## AgGaTeSe (space group Cc)
r2SCAN+rVV10 results
elastic stiffness constant C46: -1.2 GPa

## InSbTe3 (space group P2_1/m)
r2SCAN+rVV10 results
elastic stiffness constant C44: 12.0 GPa
elastic stiffness constant C55: 11.2 GPa
elastic stiffness constant C66: 21.9 GPa
elastic stiffness constant C15: -1.3 GPa
elastic stiffness constant C25: 1.3 GPa
elastic stiffness constant C35: -1.0 GPa

## TiTa4Mn5 (space group P4/mmm)
r2SCAN results
elastic stiffness constant C11: 457 GPa
elastic stiffness constant C12: 127 GPa
elastic stiffness constant C13: 117 GPa
elastic stiffness constant C33: 452 GPa
elastic stiffness constant C44: 73.3 GPa
elastic stiffness constant C66: 82.5 GPa

## Ge3Te4 (space group C2/m)
r2SCAN+rVV10 results
elastic stiffness constant C11: 89.8 GPa
elastic stiffness constant C12: 23.3 GPa
elastic stiffness constant C13: 23.4 GPa
elastic stiffness constant C22: 81.5 GPa
elastic stiffness constant C23: 34.1 GPa
elastic stiffness constant C33: 65.6 GPa

## Ti10Al3Sb3 (space group P-62m)
r2SCAN results
elastic stiffness constant C11: 211 GPa
elastic stiffness constant C12: 116 GPa
elastic stiffness constant C13: 50.4 GPa
elastic stiffness constant C33: 229 GPa
elastic stiffness constant C44: 62.8 GPa

## Eu3Ga2P4 (space group C2/c)
r2SCAN results
elastic stiffness constant C44: 26.2 GPa
elastic stiffness constant C55: 32.0 GPa
elastic stiffness constant C66: 37.0 GPa
elastic stiffness constant C15: 2.9 GPa
elastic stiffness constant C25: -2.1 GPa
elastic stiffness constant C35: -13.1 GPa

## Ti6IrN (space group P-1)
r2SCAN results
elastic stiffness constant C45: 0.4 GPa
elastic stiffness constant C46: 5.3 GPa
elastic stiffness constant C56: 12.6 GPa

## SrNi (space group Cmcm)
r2SCAN results
elastic stiffness constant C11: 68.4 GPa
elastic stiffness constant C12: 29.2 GPa
elastic stiffness constant C13: 18.0 GPa
elastic stiffness constant C22: 31.0 GPa
elastic stiffness constant C23: 25.6 GPa
elastic stiffness constant C33: 87.0 GPa